Simulation summary

With r2SCAN+rVV10 with HSE06 band edges, we obtain for BaSi2O5(100) grown on MgAl2C2(0001) a valence band lineup (BaSi2O5 measured from MgAl2C2) of -4.95 eV and a conduction band lineup (BaSi2O5 measured from MgAl2C2) of -0.792 eV.
Calculations on the interface of AlN with Ga0.9375In0.0625N on a (0001) GaN substrate with HSE06+SOC yield a conduction band lineup (Ga0.9375In0.0625N measured from AlN) of -1.54 eV, a calculated band gap Eg of AlN of 5.08 eV and a calculated band gap Eg of Ga0.9375In0.0625N of 2.96 eV.